DFT results

1. UIrSi3 (space group I4mm, tetragonal), substitutional platinum on the iridium site (Pt_Ir), sublattice concentration 1/5: OFR2 (remark: doubtful: it includes the strain energy of another functional's geometry) substitution energy 0.3 eV
2. NaRhF6 (space group Fm-3m, cubic): SevenNet-l3i5 (machine-learned potential) longitudinal speed of sound in a polycrystal 3.361 km/s, transverse speed of sound in a polycrystal 1.577 km/s, elastic Debye temperature 201.3 K
3. TaNbSn (space group I4mm, tetragonal): PET-MAD-S 1.6 (machine-learned potential) formation energy -0.1 eV per atom
4. Ag3Au3O4 (space group R-3m, rhombohedral): MACE-MPA-0 (machine-learned potential) elastic Debye temperature 145.9 K
5. AuCuSi (space group F-43m, cubic): r²SCAN volume 16 Å³ per atom
6. TaSn3S4Se4 (space group Pm, monoclinic): rVV10 density of states within about 0.4 eV of the Fermi level 0.259 states/eV per atom, shear modulus (Hill average) 15.52 GPa, Young's modulus (Hill average) 40.37 GPa, Poisson's ratio (Hill average) 0.300
7. Sc2Cu2Zn (space group P4/mbm): GGA-PBEsol density of states within about 0.4 eV of the Fermi level 0.829 states/eV per atom
8. VPdNi4 (space group F-43m, cubic): r²SCAN density of states within about 0.4 eV of the Fermi level 0.940 states/eV per atom
9. (110) Ta3V2C5 surface (space group I4/mmm, tetragonal), film 8.7 angstroms in thickness: GGA-PBEsol density of states within about 0.2 eV of the Fermi level 0.541 states/eV per atom
10. (101) Nb8Ru surface (space group I4/mmm, tetragonal), film 12.3 angstroms in thickness: r²SCAN theoretical band gap 0.0 eV
11. ZrMo2Se4Te2 (space group Cm, monoclinic), 2D form, 2L: HSE06+D3(BJ) (remark: doubtful) work function 5.2 eV
12. Mn2FePtNi8 (space group Cm): r²SCAN lattice constant a 8.789 Å, lattice constant b 5.088 Å, lattice constant c 6.207 Å, density 9.936 g/cm³, mean distance to the nearest neighbour 2.495 Å, β of the conventional cell 90.18 °